Relaxed structures from a DFT study of interstitial Al at the C core of the basal 90° Shockley partial in SiC (P63mc)

They can include metastable forms and reference structures, such as a clean host or a free molecule. Learned potentials proposed many of the starting structures, and made any amorphous part.

The defect in the dipole's cell (AlC448Si448, net moment 1 μB), relaxed in r2SCAN:
897
Lattice="19.5527 -20.1928 -1.5565 17.7566 20.1928 1.5522 0 0 12.3107" pbc="T T T"
Si 8.969 -2.364 -0.141
C 17.562 -17.967 -0.018
Si 19.351 -17.345 -0.014
C 19.446 -15.452 -0.014
Si 15.934 -14.793 -0.014
Si 21.235 -14.828 -0.014
C 15.968 -12.903 -0.014
C 21.28 -12.926 -0.015
Si 14.205 -12.27 -0.014
Si 19.51 -12.29 -0.014
Si 24.853 -12.325 -0.018
C 14.205 -10.397 -0.015
C 19.521 -10.399 -0.015
C 24.866 -10.412 -0.015
Si 12.431 -9.783 -0.014
Si 17.744 -9.767 -0.015
Si 23.086 -9.765 -0.015
Si 28.432 -9.773 -0.016
C 12.415 -7.91 -0.019
C 17.725 -7.875 -0.016
C 23.079 -7.854 -0.013
C 28.438 -7.842 -0.011
Si 8.877 -7.331 -0.019
Si 14.176 -7.279 -0.015
Si 19.496 -7.245 -0.015
Si 24.859 -7.207 -0.011
Si 30.229 -7.215 -0.019
C 8.879 -5.472 -0.033
C 14.139 -5.403 -0.016
C 19.448 -5.356 -0.016
C 24.833 -5.294 -0.007
C 30.252 -5.296 -0.024
Si 10.645 -4.879 -0.011
Si 5.389 -4.815 -0.019
Si 15.886 -4.749 -0.015
Si 21.213 -4.712 -0.016
Si 32.069 -4.696 -0.014
Si 26.619 -4.625 0.027
C 10.651 -3.052 0.002
C 5.453 -2.94 -0.016
C 15.796 -2.858 -0.013
C 21.107 -2.816 -0.02
C 32.146 -2.789 -0.02
Si 14.012 -2.252 -0.013
Si 3.742 -2.248 -0.001
Si 19.293 -2.201 -0.02
Si 24.652 -2.12 0.007
Si 30.362 -2.111 -0.032
C 13.832 -0.365 -0.008
C 3.905 -0.348 0.013
C 19.103 -0.315 -0.024
C 35.966 -0.308 -0.016
Si 12.026 0.225 0.025
Si 5.73 0.269 0.029
C 26.567 -2.689 0.087
Si 27.173 0.54 0.366
C 8.075 -2.913 1.447
Si 9.471 0.192 1.377
Si 25.088 0.536 1.399
C 20.208 -17.986 1.528
Si 22.017 -17.37 1.531
C 22.11 -15.474 1.527
C 16.799 -15.432 1.523
Si 23.912 -14.862 1.524
Si 18.577 -14.809 1.523
C 23.95 -12.951 1.523
C 13.325 -12.877 1.526
C 18.62 -12.914 1.524
Si 16.855 -12.28 1.524
Si 22.177 -12.303 1.524
C 11.55 -10.4 1.527
C 16.861 -10.398 1.524
C 22.192 -10.402 1.524
C 27.537 -10.42 1.522
Si 9.773 -9.795 1.527
Si 15.086 -9.773 1.525
Si 20.41 -9.767 1.525
Si 25.76 -9.765 1.524
C 9.765 -7.928 1.52
C 15.068 -7.891 1.523
C 20.395 -7.867 1.525
C 25.761 -7.842 1.527
Si 11.535 -7.319 1.528
Si 16.831 -7.259 1.523
Si 22.172 -7.233 1.525
Si 27.547 -7.197 1.532
C 11.519 -5.462 1.53
C 6.256 -5.435 1.521
C 16.787 -5.375 1.522
C 22.126 -5.338 1.526
C 27.554 -5.276 1.543
Si 8.025 -4.818 1.491
Si 13.258 -4.788 1.525
Si 18.543 -4.731 1.523
Si 23.898 -4.682 1.529
Si 29.378 -4.662 1.529
C 2.843 -2.88 1.531
C 13.202 -2.901 1.532
C 18.444 -2.839 1.52
C 23.787 -2.787 1.53
C 29.447 -2.764 1.53
Si 6.321 -2.337 1.522
Si 11.433 -2.319 1.524
Si 16.652 -2.22 1.52
Si 21.955 -2.179 1.525
Si 33.096 -2.177 1.523
C 1.265 -0.323 1.534
C 16.485 -0.334 1.513
C 21.716 -0.296 1.522
C 33.335 -0.283 1.496
Si 3.049 0.298 1.531
Si 14.7 0.291 1.508
Si 19.923 0.327 1.528
Si 35.13 0.334 1.518
Si 29.916 0.395 1.522
C 8.981 2.061 1.453
C 3.319 2.186 1.54
C 14.447 2.181 1.516
C 19.746 2.219 1.533
C 24.917 2.389 1.547
Si 10.804 2.739 1.508
Si 5.152 2.792 1.534
Si 16.198 2.828 1.525
Si 21.486 2.866 1.534
Si 31.85 2.896 1.54
C 10.699 4.644 1.53
C 5.239 4.686 1.539
C 16.091 4.717 1.534
C 21.409 4.751 1.541
C 31.917 4.783 1.54
Si 7.059 5.276 1.525
Si 12.483 5.309 1.535
Si 17.856 5.358 1.536
Si 23.156 5.408 1.548
Si 28.428 5.465 1.546
C 7.078 7.205 1.534
C 12.447 7.221 1.538
C 17.808 7.252 1.539
C 23.125 7.287 1.546
C 28.428 7.33 1.541
Si 10.655 7.845 1.535
Si 16.02 7.868 1.538
Si 21.347 7.89 1.543
Si 26.654 7.924 1.548
C 10.657 9.764 1.539
C 16.007 9.762 1.54
C 21.33 9.768 1.543
C 26.645 9.786 1.542
Si 14.228 10.397 1.54
Si 19.557 10.394 1.542
Si 24.869 10.391 1.543
C 14.244 12.303 1.543
C 19.565 12.284 1.543
C 24.865 12.26 1.54
Si 16.03 12.924 1.544
Si 21.339 12.896 1.542
C 16.078 14.818 1.546
C 21.372 14.775 1.543
Si 17.869 15.442 1.546
C 17.969 17.339 1.548
Si 16.224 17.989 1.546
Si 27.658 -2.096 1.604
C 6.295 -0.508 1.573
C 11.269 -0.436 1.557
C 30.077 2.29 1.555
Si 26.666 2.996 1.598
C 26.669 4.852 1.571
C 28.149 -0.241 1.736
C 8.881 -5.451 3.039
Si 8.884 -2.344 3.027
Si 24.692 -2.124 3.039
C 8.856 -0.482 3.046
C 13.929 -0.371 3.045
C 30.806 -0.252 3.012
C 24.425 -0.239 2.995
Si 12.171 0.244 3.009
Si 22.572 0.359 3.042
Si 32.545 0.36 3.049
C 11.786 2.088 2.987
Si 7.95 2.652 2.985
C 7.964 4.59 3.049
C 17.557 -17.966 3.062
Si 19.348 -17.344 3.065
C 19.443 -15.451 3.063
Si 15.944 -14.779 3.063
Si 21.232 -14.827 3.063
C 15.975 -12.895 3.064
C 21.278 -12.926 3.062
Si 14.208 -12.272 3.066
Si 19.508 -12.29 3.063
Si 24.856 -12.326 3.058
C 14.207 -10.399 3.065
C 19.521 -10.399 3.064
C 24.867 -10.412 3.062
Si 12.433 -9.785 3.066
Si 17.743 -9.768 3.064
Si 23.086 -9.765 3.063
Si 28.432 -9.771 3.063
C 12.421 -7.916 3.065
C 17.724 -7.876 3.064
C 23.079 -7.854 3.064
C 28.438 -7.841 3.072
Si 8.881 -7.319 3.052
Si 14.181 -7.281 3.062
Si 19.495 -7.246 3.064
Si 24.86 -7.208 3.065
Si 30.229 -7.214 3.073
C 14.15 -5.406 3.06
C 19.446 -5.357 3.065
C 24.835 -5.297 3.065
C 30.254 -5.296 3.081
Si 5.383 -4.824 3.063
Si 10.641 -4.834 3.058
Si 15.898 -4.752 3.063
Si 21.21 -4.714 3.064
Si 32.076 -4.703 3.071
Si 26.622 -4.628 3.072
C 5.44 -2.954 3.06
C 10.627 -2.963 3.067
C 15.822 -2.864 3.062
C 21.099 -2.821 3.064
C 32.167 -2.807 3.075
C 26.574 -2.694 3.075
Si 3.724 -2.259 3.068
Si 14.052 -2.255 3.058
Si 19.289 -2.203 3.065
Si 30.401 -2.115 3.067
C 3.825 -0.358 3.074
C 19.083 -0.319 3.062
C 35.961 -0.307 3.071
Si 5.587 0.247 3.064
Si 0.455 0.316 3.087
Si 17.294 0.309 3.067
C 6.037 2.111 3.063
C 17.099 2.202 3.069
C 22.368 2.246 3.075
C 32.699 2.255 3.073
C 27.526 2.381 3.144
Si 13.516 2.792 3.059
Si 18.848 2.843 3.07
Si 24.08 2.932 3.097
Si 34.472 2.871 3.072
Si 29.274 3.003 3.089
C 13.404 4.688 3.073
C 18.757 4.731 3.075
C 24.039 4.805 3.098
C 29.299 4.856 3.08
Si 9.772 5.273 3.069
Si 15.178 5.339 3.075
Si 20.513 5.375 3.078
Si 31.068 5.441 3.079
Si 25.788 5.451 3.105
C 9.754 7.205 3.066
C 15.133 7.24 3.077
C 20.471 7.264 3.08
C 25.774 7.318 3.091
Si 7.979 7.85 3.071
Si 13.34 7.859 3.077
Si 18.689 7.878 3.079
Si 23.998 7.91 3.085
Si 29.311 7.928 3.081
C 13.333 9.765 3.078
C 18.672 9.764 3.08
C 23.985 9.778 3.081
Si 11.551 10.41 3.079
Si 16.896 10.395 3.08
Si 22.213 10.396 3.081
C 11.563 12.335 3.082
C 16.91 12.293 3.082
C 22.217 12.278 3.081
Si 13.358 12.944 3.081
Si 18.689 12.913 3.082
Si 23.992 12.882 3.077
C 13.399 14.845 3.082
C 18.733 14.801 3.084
Si 20.514 15.42 3.081
Si 15.205 15.461 3.084
C 15.304 17.36 3.085
Si 18.867 17.972 3.086
Si 27.872 0.567 3.438
C 8.011 -2.99 4.542
Si 9.93 0.113 4.477
Si 7.809 0.168 4.488
Si 29.96 0.543 4.468
C 20.208 -17.983 4.603
Si 22.015 -17.364 4.608
C 22.109 -15.47 4.601
C 16.797 -15.434 4.602
Si 23.912 -14.86 4.597
Si 18.576 -14.81 4.603
C 13.322 -12.883 4.605
C 18.619 -12.914 4.602
C 23.95 -12.949 4.596
Si 16.855 -12.28 4.604
Si 22.176 -12.302 4.6
C 11.55 -10.4 4.604
C 16.86 -10.397 4.604
C 22.191 -10.402 4.602
C 27.536 -10.42 4.598
Si 9.774 -9.794 4.601
Si 15.086 -9.771 4.604
Si 20.411 -9.765 4.602
Si 25.76 -9.764 4.601
C 9.767 -7.927 4.59
C 15.067 -7.888 4.604
C 20.397 -7.865 4.603
C 25.76 -7.839 4.605
Si 11.533 -7.308 4.598
Si 16.831 -7.258 4.604
Si 22.174 -7.23 4.603
Si 27.542 -7.188 4.61
C 6.241 -5.456 4.602
C 11.52 -5.442 4.596
C 16.786 -5.375 4.606
C 22.133 -5.332 4.604
C 27.532 -5.252 4.622
Si 8.005 -4.854 4.577
Si 13.272 -4.794 4.601
Si 18.541 -4.731 4.605
Si 23.909 -4.675 4.602
Si 29.333 -4.612 4.606
C 2.853 -2.874 4.622
C 13.238 -2.916 4.602
C 18.44 -2.839 4.606
C 23.821 -2.771 4.594
C 29.33 -2.636 4.601
Si 6.281 -2.357 4.603
Si 11.488 -2.346 4.596
Si 16.648 -2.221 4.61
Si 21.966 -2.176 4.597
Si 33.108 -2.178 4.606
C 6.203 -0.478 4.643
C 11.564 -0.462 4.604
C 1.3 -0.325 4.638
C 16.469 -0.335 4.616
C 21.716 -0.296 4.573
C 33.336 -0.285 4.604
Si 14.677 0.286 4.623
Si 19.919 0.326 4.594
Si 35.129 0.335 4.613
Si 25.128 0.386 4.595
C 8.719 1.897 4.551
C 3.342 2.176 4.632
C 14.434 2.176 4.613
C 19.74 2.219 4.609
C 24.965 2.286 4.628
C 30.136 2.393 4.618
Al 10.827 2.732 4.6
Si 5.18 2.768 4.631
Si 16.192 2.824 4.612
Si 21.478 2.866 4.611
Si 31.884 2.94 4.613
C 5.249 4.67 4.618
C 10.669 4.704 4.606
C 16.091 4.714 4.613
C 21.405 4.752 4.617
C 26.666 4.839 4.646
C 31.937 4.812 4.615
Si 7.066 5.265 4.596
Si 12.467 5.309 4.611
Si 17.856 5.356 4.615
Si 23.149 5.421 4.624
Si 28.428 5.454 4.629
C 7.082 7.2 4.606
C 12.45 7.225 4.614
C 17.808 7.251 4.617
C 23.121 7.296 4.623
C 28.428 7.324 4.622
Si 10.654 7.842 4.612
Si 16.021 7.869 4.617
Si 21.345 7.893 4.619
Si 26.654 7.924 4.626
C 10.657 9.764 4.617
C 16.007 9.763 4.618
C 21.328 9.77 4.619
C 26.645 9.786 4.619
Si 14.228 10.4 4.618
Si 19.555 10.395 4.619
Si 24.87 10.395 4.618
C 14.244 12.307 4.62
C 19.563 12.283 4.621
C 24.867 12.268 4.616
Si 16.031 12.925 4.621
Si 21.337 12.895 4.62
C 16.079 14.819 4.623
C 21.367 14.773 4.621
Si 17.871 15.444 4.624
C 17.972 17.342 4.629
Si 16.223 17.989 4.626
Si 27.381 -2.068 4.67
Si 3.105 0.288 4.664
Si 26.672 2.978 4.672
C 26.899 -0.235 4.796
C 8.876 -0.508 5.852
C 17.56 -17.966 6.136
Si 19.349 -17.342 6.14
C 19.445 -15.449 6.14
Si 15.934 -14.793 6.141
Si 21.234 -14.825 6.14
C 15.968 -12.902 6.141
C 21.28 -12.924 6.139
Si 14.205 -12.27 6.142
Si 19.509 -12.289 6.14
Si 24.853 -12.321 6.134
C 14.205 -10.396 6.142
C 19.521 -10.398 6.141
C 24.866 -10.409 6.139
Si 12.43 -9.781 6.143
Si 17.744 -9.766 6.142
Si 23.085 -9.764 6.14
Si 28.432 -9.772 6.138
C 12.415 -7.906 6.141
C 17.726 -7.875 6.143
C 23.078 -7.853 6.142
C 28.438 -7.842 6.144
Si 8.884 -7.335 6.127
Si 14.177 -7.277 6.144
Si 19.496 -7.245 6.143
Si 24.859 -7.207 6.144
Si 30.229 -7.215 6.136
C 8.885 -5.481 6.108
C 14.141 -5.401 6.148
C 19.447 -5.355 6.144
C 24.832 -5.294 6.148
C 30.252 -5.296 6.132
Si 5.385 -4.826 6.149
Si 10.635 -4.833 6.128
Si 15.89 -4.749 6.146
Si 21.212 -4.711 6.142
Si 32.069 -4.696 6.141
C 10.618 -2.963 6.116
C 21.105 -2.815 6.139
C 32.147 -2.789 6.135
Si 8.872 -2.365 6.053
Si 19.29 -2.201 6.145
Si 30.362 -2.111 6.123
C 19.092 -0.315 6.147
C 24.246 -0.265 6.099
C 35.974 -0.308 6.146
C 30.625 -0.217 6.075
Si 22.507 0.349 6.123
Si 32.475 0.371 6.12
C 22.359 2.246 6.146
Si 7.958 2.681 6.145
Si 24.075 2.937 6.15
C 7.965 4.609 6.13
C 13.402 4.688 6.15
Si 9.773 5.281 6.14
Si 7.979 7.851 6.148
Si 26.619 -4.625 6.183
C 5.446 -2.945 6.161
C 15.805 -2.861 6.152
C 26.566 -2.689 6.242
Si 3.74 -2.254 6.176
Si 14.028 -2.252 6.159
Si 24.651 -2.12 6.163
C 3.947 -0.359 6.244
C 13.874 -0.37 6.189
Si 0.454 0.318 6.165
Si 12.102 0.252 6.235
Si 17.285 0.31 6.161
C 6.075 2.107 6.19
C 11.779 2.098 6.221
C 17.096 2.202 6.156
C 32.686 2.257 6.151
C 27.517 2.357 6.222
Si 13.509 2.791 6.162
Si 18.848 2.841 6.152
Si 34.466 2.868 6.153
Si 29.267 2.952 6.172
C 18.757 4.729 6.155
C 24.036 4.807 6.155
C 29.293 4.825 6.166
Si 15.176 5.338 6.151
Si 20.513 5.374 6.157
Si 25.788 5.449 6.178
Si 31.061 5.43 6.157
C 9.756 7.21 6.158
C 15.133 7.239 6.154
C 20.47 7.263 6.158
C 25.774 7.317 6.167
Si 13.341 7.859 6.153
Si 18.689 7.877 6.157
Si 23.998 7.91 6.162
Si 29.311 7.929 6.159
C 13.334 9.763 6.157
C 18.672 9.763 6.158
C 23.985 9.778 6.158
Si 11.553 10.406 6.156
Si 16.896 10.395 6.158
Si 22.21 10.392 6.158
C 11.568 12.324 6.16
C 16.91 12.293 6.16
C 22.212 12.271 6.159
Si 13.361 12.941 6.162
Si 18.689 12.913 6.16
Si 23.985 12.871 6.156
C 13.405 14.841 6.165
C 18.734 14.803 6.163
Si 20.516 15.421 6.164
Si 15.208 15.46 6.163
C 15.311 17.358 6.166
Si 18.875 17.972 6.173
Si 5.793 0.214 6.317
Si 27.173 0.54 6.52
Si 9.311 0.22 7.479
Si 8.012 -4.886 7.641
C 8.034 -3.052 7.581
C 33.332 -0.283 7.65
Si 25.088 0.537 7.553
C 8.977 2.103 7.628
C 20.203 -17.981 7.681
Si 22.012 -17.358 7.684
C 22.108 -15.465 7.68
C 16.799 -15.431 7.678
Si 23.911 -14.854 7.674
Si 18.576 -14.808 7.678
C 13.325 -12.877 7.681
C 18.62 -12.912 7.679
C 23.95 -12.945 7.675
Si 16.854 -12.28 7.679
Si 22.176 -12.3 7.678
C 11.549 -10.401 7.682
C 16.86 -10.397 7.68
C 22.191 -10.4 7.679
C 27.538 -10.422 7.677
Si 9.774 -9.795 7.681
Si 15.085 -9.772 7.681
Si 20.41 -9.766 7.68
Si 25.76 -9.766 7.678
C 9.763 -7.928 7.673
C 15.067 -7.889 7.681
C 20.395 -7.867 7.681
C 25.761 -7.842 7.682
Si 11.526 -7.303 7.678
Si 16.83 -7.257 7.682
Si 22.172 -7.232 7.681
Si 27.547 -7.198 7.687
C 6.24 -5.466 7.682
C 11.5 -5.433 7.677
C 16.783 -5.372 7.684
C 22.127 -5.337 7.682
C 27.554 -5.277 7.699
Si 13.242 -4.774 7.68
Si 18.539 -4.729 7.683
Si 23.899 -4.682 7.685
Si 29.378 -4.662 7.685
C 2.849 -2.883 7.703
C 13.162 -2.884 7.683
C 18.435 -2.836 7.684
C 23.788 -2.787 7.686
C 29.447 -2.764 7.684
Si 6.337 -2.377 7.709
Si 11.38 -2.287 7.676
Si 16.636 -2.217 7.692
Si 21.956 -2.178 7.683
Si 33.095 -2.177 7.678
C 11.13 -0.411 7.702
C 1.285 -0.323 7.708
C 16.441 -0.332 7.711
C 21.717 -0.295 7.68
Si 3.079 0.298 7.734
Si 14.63 0.288 7.738
Si 19.923 0.328 7.688
Si 35.127 0.335 7.673
Si 29.915 0.395 7.676
C 3.324 2.188 7.705
C 14.432 2.179 7.71
C 19.746 2.22 7.69
C 30.077 2.29 7.71
C 24.918 2.389 7.701
Si 10.788 2.747 7.683
Si 5.16 2.785 7.706
Si 16.189 2.824 7.699
Si 21.486 2.867 7.689
Si 31.849 2.896 7.695
C 5.242 4.684 7.69
C 10.699 4.652 7.684
C 16.087 4.713 7.693
C 21.409 4.752 7.696
C 31.917 4.783 7.695
C 26.669 4.852 7.726
Si 7.057 5.288 7.668
Si 12.481 5.31 7.688
Si 17.853 5.356 7.693
Si 23.156 5.408 7.703
Si 28.428 5.465 7.701
C 7.076 7.212 7.682
C 12.448 7.222 7.691
C 17.806 7.251 7.695
C 23.125 7.287 7.701
C 28.428 7.33 7.697
Si 10.656 7.847 7.692
Si 16.019 7.867 7.695
Si 21.347 7.889 7.697
Si 26.654 7.925 7.703
C 10.658 9.765 7.696
C 16.007 9.761 7.697
C 21.329 9.766 7.696
C 26.646 9.787 7.695
Si 14.227 10.397 7.697
Si 19.556 10.393 7.697
Si 24.869 10.392 7.696
C 14.244 12.303 7.7
C 19.563 12.282 7.698
C 24.866 12.261 7.693
Si 16.031 12.924 7.7
Si 21.336 12.893 7.698
C 16.079 14.818 7.702
C 21.368 14.772 7.701
Si 17.871 15.442 7.704
C 17.974 17.338 7.71
Si 16.227 17.989 7.705
Si 27.658 -2.096 7.759
Si 26.666 2.996 7.752
C 6.684 -0.544 7.936
C 28.149 -0.241 7.89
C 8.235 -0.536 8.741
Si 8.781 -2.359 9.109
C 24.429 -0.239 9.149
C 17.555 -17.965 9.216
Si 19.345 -17.34 9.218
C 19.442 -15.448 9.218
Si 15.944 -14.779 9.219
Si 21.232 -14.823 9.218
C 15.974 -12.894 9.219
C 21.278 -12.923 9.217
Si 14.207 -12.271 9.221
Si 19.508 -12.289 9.219
Si 24.854 -12.322 9.214
C 14.205 -10.398 9.22
C 19.52 -10.399 9.219
C 24.867 -10.41 9.217
Si 12.431 -9.783 9.218
Si 17.743 -9.767 9.219
Si 23.086 -9.764 9.218
Si 28.431 -9.774 9.219
C 12.415 -7.911 9.213
C 17.725 -7.876 9.22
C 23.079 -7.854 9.22
C 28.438 -7.843 9.227
Si 8.879 -7.334 9.213
Si 14.174 -7.276 9.216
Si 19.495 -7.245 9.22
Si 24.86 -7.209 9.22
Si 30.229 -7.215 9.228
C 8.871 -5.476 9.198
C 14.134 -5.399 9.215
C 19.445 -5.357 9.221
C 24.836 -5.298 9.221
C 30.254 -5.297 9.236
Si 5.389 -4.827 9.231
Si 10.61 -4.819 9.209
Si 15.88 -4.744 9.22
Si 21.21 -4.713 9.22
Si 32.075 -4.703 9.226
Si 26.623 -4.628 9.228
C 5.459 -2.952 9.247
C 10.559 -2.927 9.212
C 15.778 -2.852 9.222
C 21.098 -2.82 9.22
C 32.166 -2.808 9.23
C 26.575 -2.694 9.23
Si 3.748 -2.256 9.239
Si 13.983 -2.245 9.229
Si 19.286 -2.201 9.222
Si 24.694 -2.123 9.194
Si 30.4 -2.115 9.221
C 19.082 -0.317 9.22
C 30.804 -0.252 9.166
C 35.953 -0.306 9.223
Si 0.443 0.32 9.238
Si 17.29 0.312 9.231
Si 22.577 0.36 9.196
Si 32.543 0.36 9.203
C 6.048 2.124 9.226
C 17.104 2.205 9.231
C 22.371 2.247 9.229
C 32.698 2.255 9.227
Si 7.936 2.717 9.16
Si 13.476 2.778 9.239
Si 18.851 2.845 9.228
Si 34.47 2.872 9.227
Si 29.274 3.003 9.245
C 7.952 4.634 9.195
C 13.389 4.676 9.23
C 18.757 4.732 9.231
C 29.3 4.856 9.235
Si 9.765 5.267 9.219
Si 15.169 5.331 9.232
Si 20.514 5.376 9.234
Si 31.068 5.441 9.234
C 9.76 7.197 9.23
C 15.128 7.235 9.233
C 20.471 7.264 9.236
C 25.775 7.319 9.245
Si 7.979 7.847 9.226
Si 13.336 7.853 9.233
Si 18.689 7.877 9.234
Si 23.999 7.909 9.24
Si 29.311 7.927 9.236
C 13.331 9.761 9.236
C 18.672 9.763 9.235
C 23.985 9.776 9.235
Si 11.551 10.41 9.235
Si 16.896 10.394 9.236
Si 22.21 10.389 9.236
C 11.563 12.335 9.238
C 16.91 12.292 9.238
C 22.21 12.267 9.236
Si 13.358 12.944 9.237
Si 18.689 12.911 9.238
Si 23.983 12.864 9.235
C 13.398 14.845 9.238
C 18.733 14.8 9.242
Si 20.515 15.417 9.244
Si 15.204 15.46 9.24
C 15.303 17.359 9.24
C 3.919 -0.356 9.258
C 13.714 -0.364 9.273
Si 5.719 0.233 9.306
Si 11.819 0.223 9.314
C 11.677 2.117 9.253
C 27.526 2.38 9.299
Si 24.082 2.933 9.252
C 24.04 4.805 9.253
Si 25.789 5.451 9.26
Si 18.873 17.971 9.251
Si 27.872 0.567 9.593
Si 8.288 0.205 10.535
Si 29.959 0.543 10.624
Si 11.528 -7.312 10.748
C 11.505 -5.449 10.74
Si 8.008 -4.858 10.734
C 8.036 -2.998 10.702
C 23.823 -2.771 10.748
C 21.724 -0.295 10.725
Si 19.931 0.328 10.743
C 8.784 2.066 10.689
C 20.204 -17.982 10.754
Si 22.01 -17.36 10.755
C 22.108 -15.467 10.755
C 16.797 -15.434 10.758
Si 23.911 -14.854 10.752
Si 18.576 -14.81 10.759
C 13.322 -12.884 10.76
C 18.62 -12.914 10.758
C 23.95 -12.946 10.753
Si 16.854 -12.28 10.759
Si 22.176 -12.301 10.756
C 11.55 -10.4 10.758
C 16.859 -10.397 10.759
C 22.191 -10.401 10.757
C 27.538 -10.425 10.756
Si 9.773 -9.796 10.76
Si 15.085 -9.771 10.758
Si 20.411 -9.765 10.758
Si 25.761 -9.766 10.757
C 9.762 -7.93 10.753
C 15.065 -7.887 10.755
C 20.397 -7.865 10.758
C 25.76 -7.841 10.761
Si 16.829 -7.256 10.757
Si 22.175 -7.23 10.758
Si 27.542 -7.189 10.766
C 6.246 -5.464 10.761
C 16.78 -5.372 10.756
C 22.134 -5.332 10.758
C 27.532 -5.253 10.778
Si 13.249 -4.791 10.756
Si 18.537 -4.729 10.758
Si 23.911 -4.675 10.757
Si 29.333 -4.612 10.761
C 2.85 -2.877 10.772
C 13.18 -2.911 10.76
C 18.43 -2.836 10.758
C 29.33 -2.636 10.757
Si 11.404 -2.36 10.783
Si 6.341 -2.303 10.78
Si 16.631 -2.217 10.758
Si 21.97 -2.176 10.75
Si 33.105 -2.178 10.76
Si 27.382 -2.069 10.825
C 1.287 -0.322 10.774
C 16.441 -0.331 10.758
C 33.332 -0.285 10.758
Si 3.086 0.299 10.784
Si 14.628 0.287 10.766
Si 35.122 0.336 10.766
Si 25.129 0.386 10.751
C 3.333 2.189 10.776
C 14.427 2.178 10.764
C 19.748 2.22 10.762
C 24.965 2.286 10.784
C 30.136 2.393 10.773
Si 10.694 2.673 10.758
Si 5.174 2.791 10.772
Si 16.189 2.824 10.765
Si 21.483 2.868 10.766
Si 31.884 2.939 10.769
Si 26.672 2.978 10.827
C 10.658 4.608 10.765
C 5.244 4.688 10.768
C 16.088 4.713 10.768
C 21.407 4.754 10.772
C 26.667 4.839 10.802
C 31.937 4.812 10.771
Si 7.061 5.281 10.754
Si 12.46 5.286 10.767
Si 17.855 5.356 10.77
Si 23.151 5.421 10.779
Si 28.428 5.454 10.784
C 7.079 7.208 10.765
C 12.439 7.207 10.77
C 17.807 7.251 10.773
C 23.122 7.295 10.778
C 28.428 7.323 10.777
Si 10.654 7.842 10.769
Si 16.018 7.866 10.771
Si 21.345 7.892 10.775
Si 26.655 7.923 10.782
C 10.656 9.762 10.773
C 16.007 9.761 10.773
C 21.328 9.767 10.775
C 26.646 9.785 10.774
Si 14.227 10.398 10.773
Si 19.555 10.394 10.775
Si 24.869 10.389 10.775
C 14.243 12.305 10.776
C 19.563 12.282 10.776
C 24.864 12.257 10.772
Si 16.03 12.924 10.776
Si 21.337 12.892 10.776
C 16.077 14.818 10.778
C 21.37 14.77 10.779
Si 17.869 15.443 10.78
C 17.968 17.34 10.784
Si 16.22 17.989 10.78
C 6.518 -0.406 10.85
C 11.008 -0.533 10.982
C 26.9 -0.235 10.952
C 9.45 -0.555 11.754
C 30.625 -0.217 12.231
C 24.248 -0.265 12.254
Si 0.443 0.319 12.306
Si 17.303 0.312 12.288
Si 22.509 0.349 12.278
Si 32.475 0.37 12.276
C 6.053 2.143 12.324
C 11.712 2.115 12.274
C 17.107 2.204 12.298
C 22.361 2.246 12.301
C 32.686 2.257 12.307
Si 7.942 2.691 12.27
Si 13.495 2.791 12.294
Si 18.854 2.843 12.302
Si 24.076 2.937 12.306
Si 34.467 2.868 12.309
Si 29.267 2.951 12.328
C 7.956 4.618 12.296
C 13.397 4.684 12.304
C 18.759 4.731 12.308
C 24.037 4.807 12.311
C 29.293 4.825 12.322
Si 9.764 5.264 12.304
Si 15.175 5.336 12.306
Si 20.515 5.375 12.311
Si 25.788 5.449 12.334
Si 31.062 5.43 12.312
C 9.759 7.195 12.306
C 15.13 7.237 12.309
C 20.471 7.264 12.314
C 25.774 7.317 12.322
Si 7.979 7.845 12.306
Si 13.337 7.852 12.308
Si 18.69 7.878 12.312
Si 23.998 7.908 12.318
Si 29.311 7.929 12.313
C 13.333 9.758 12.31
C 18.672 9.764 12.313
C 23.985 9.775 12.315
Si 11.553 10.406 12.312
Si 16.896 10.395 12.313
Si 22.211 10.391 12.314
C 11.568 12.324 12.315
C 16.91 12.293 12.315
C 22.212 12.269 12.314
Si 13.361 12.941 12.316
Si 18.689 12.912 12.315
Si 23.986 12.866 12.312
C 13.403 14.841 12.319
C 18.733 14.801 12.318
Si 20.516 15.421 12.318
Si 15.206 15.459 12.318
C 15.308 17.358 12.32
Si 18.872 17.973 12.322
C 27.516 2.357 12.378
